Computed values

[ωB97M-V/SMD//B3LYP-D4] third intermediate in the aqueous cleavage of the Ge-N bond of GeF3-NHGe(OH)3 (a cluster model of the oxidised surface of a nitride of Ge) by HCl, 3 further explicit waters, etchant at 1 mol/L, its parts already together, associative path; at this point: adduct: Ge-N WBO (bond to leaving group) = 0.48, q_IAO(central Ge) = 1.66 e, IAO charge on the leaving N = -0.89 e